Calculated properties

monoclinic HfO2, defect pair of a substitutional Mg impurity at the Hf site and a substitutional N impurity at the O site, charge 0, spin 1/2, on the O site with 3 Hf at a mean 2.08 Å, about C1 symmetry, nucleus: Hf with 7 O at 2.05 to 2.25 Å, 3.02 Å from the atom with the most spin by r2SCAN on HSE06 geometries -> spin-up minus spin-down electron count in the atom's Voronoi cell 0.007 electrons
4H-SiC, defect pair of a C antisite on the Si site and a substitutional vanadium impurity at the Si site, 4H polytype, charge -1, spin 1, on the quasi-cubic site of Si and the quasi-cubic site of Si, about C1 symmetry, nucleus: Si with 4 C at 1.88 to 1.92 Å, 3.03 Å from the atom with the most spin by PBEsol on HSE06 geometries -> spin-up minus spin-down electron count in the atom's Voronoi cell 0.015 electrons